crystal & system & theory & remark & ²⁹Si Fermi contact term [MHz] & anisotropic part b of the silicon-29 hyperfine interaction (where A∥ = a + 2b) [MHz] \\
\hline
beta-trisilicon tetranitride & Ta(Si) defect, charge 0, spin 1/2, about Cs symmetry, nucleus: Si with 4 N at 1.69 to 1.77 Å, 2.97 Å from the atom with the most spin & HSE06 & the isotropic part lacks core polarization & -44.4 & -1.32 \\
diamond cubic elemental silicon & Te(Si)–v(Si) pair, charge +1, spin 1/2, about Cs symmetry, nucleus: Si with 3 Si at 2.34 Å, with the most spin & r2SCAN on HSE06 geometries & the isotropic part lacks core polarization & -313 & -55.5 \\
alpha-quartz silicon(IV) oxide & C(O) defect, charge 0, spin 1, about C1 symmetry, nucleus: Si with 3 O at 1.61 to 1.62 Å and 1 C at 1.79 Å, 1.79 Å from the atom with the most spin, the lower in isotropic coupling's size of 2 such & DD-PBE0 on HSE06 geometries & the isotropic part lacks core polarization & 31.8 & 1.85 \\
4H-carborundum & Cr(Si) defect, 4H polytype, charge +1, spin 1/2, on the hexagonal site of Si, about C1 symmetry, nucleus: Si with 4 C at 1.87 to 1.91 Å, 3.11 Å from the atom with the most spin & HSE06 & the isotropic part lacks core polarization & -25.4 & -2.22 \\